We ran PBEsol on HfCuGe [P6₃/mmc, hexagonal] and found that its enthalpy of formation is -0.51 eV per atom. When Pt₂Te₂ClF₃ [P1, triclinic] is calculated with rVV10 (remark: without LO-TO splitting), the maximum zone-center phonon frequency (no LO-TO splitting) is 366 1/cm. When K₄SeSO₆ [P3m1, trigonal] is calculated with r²SCAN, the volume is 18.4 Å³ per atom. When SbVO₄ [I4₁/amd, tetragonal] is calculated with PBEsol, the volume is 13.4 Å³ per atom. We ran r²SCAN on RePt8 [I4/mmm] and found that its density of states N(E) averaged over approximately EF ± 0.2 eV is 1.204 states/eV per atom. When Hg₃Se₂Te [P3m1, trigonal] is calculated with PBEsol+U+D4, the Hill shear modulus is 13.18 GPa, the Young's modulus (Voigt–Reuss–Hill average) is 36.40 GPa, the elastic stiffness c11 is 73.57 GPa, the elastic stiffness c12 is 41.77 GPa, the elastic stiffness c13 is 37.15 GPa and the elastic stiffness c33 is 79.59 GPa. Experimentally, Ca3Al (amorphous) has a density of 1.8 g/cm³. When Ca₃Al [Pm3̄m, cubic] is calculated with PBEsol, the crystallographic density Dx is 1.992 g cm⁻³, the avg. NN distance rNN is 3.514 Å, the a-axis length is 4.969 Å and the average Al-site bond length (12 nearest neighbors) is 3.514 Å. When La₂SnSe [R3̄m, rhombohedral] is calculated with optB88-vdW, the density of states N(E) averaged over approximately EF ± 0.2 eV is 0.388 states/eV per atom and the average vF is 3.787 10⁵ m/s. When La₂AgNiSb₂ [P6̄m2, hexagonal] is calculated with HISS+SOC, the density of states N(E) averaged over approximately EF ± 0.2 eV is 0.704 states/eV per atom. Measurements on unstrained ZnSnAs2 (chalcopyrite, I-42d) find a band gap of 0.73 eV (300 K). When chalcopyrite ZnSnAs₂ (-1.6% [001] uniaxial strain) is calculated with M08-SO, the calculated E_gap is 1.90 eV. When HfSi (Pnma) is measured, the formation enthalpy is -34 kcal/mol (298 K, listed as formation energy). We ran r2SCAN-L on HfSi [Cmcm] (remark: doubtful: it includes the strain energy of another functional's geometry) and found that its enthalpy of formation is -0.75 eV per atom. When Sc₂O₂S [P3̄m1, trigonal] is calculated with PBEsol, the long-wavelength refractive index n∞ averaged over polarisation directions is 2.543 and the double refraction (ne − no) is -0.030. We ran r2SCAN+rVV10 on MgTi [P-6m2] (remark: doubtful: it includes the strain energy of another functional's geometry) and found that its enthalpy of formation is 0.06 eV per atom. When CsYHgF₆ [P312, trigonal] (-1% [0001] uniaxial strain) is calculated with r²SCAN, the static k value is 6.9. Experiment gives unstrained RhSn2 (C16, I4/mcm) a band gap of 0 eV (a metal, no gap). We ran MS-B86bl on RhSn2 [I4/mcm] (+3% biaxial strain in the (110) plane, other dimensions held) and found that its calculated E_gap is 0.00 eV. We ran SevenNet-l3i5 (machine-learned potential) on Pb₂Cd₂Se₃Te [Pm, monoclinic] (remark: without LO-TO splitting) and found that its maximum zone-center phonon frequency (no LO-TO splitting) is 162 1/cm. When LiLa₂CuO₂Te₂ [P4̄m2, tetragonal] is calculated with r²SCAN (remark: without LO-TO splitting), the maximum zone-center phonon frequency (no LO-TO splitting) is 426 1/cm. When Au2PdIn [I4/mmm] is calculated with PBEsol (remark: without LO-TO splitting), the maximum zone-center phonon frequency (no LO-TO splitting) is 153 1/cm. We ran PBEsol on TaVIr6Al4 [I4/mmm] and found that its bulk modulus B is 265 GPa. When MgHg2Zn3Se6 [P3m1] is calculated with r2SCANh, the calculated E_gap is 1.21 eV. When Nb₈NiRu₃ [C2/m, monoclinic] is calculated with SevenNet-0 (machine-learned potential) (remark: doubtful: it relaxed to a cell whose proportions differ from the given one's by over 8%), the Debye temperature from elastic constants is 152.3 K. When cubic Laves phase NbCr₂ (-0.8% [001] uniaxial strain) is calculated with AM05, the density of states N(E) averaged over approximately EF ± 0.2 eV is 1.161 states/eV per atom, the E_strain is 0.454 meV per atom and the applied uniaxial stress (σ > 0 for tension) is -1.263 GPa. When BaCaSn₂O₆ [Imm2, orthorhombic] is calculated with PBEsol, the enthalpy of formation is -2.28 eV per atom. When CaIn2PbBr6 [R3] is calculated with rev-vdW-DF2, the calculated smallest direct gap is 3.002 eV.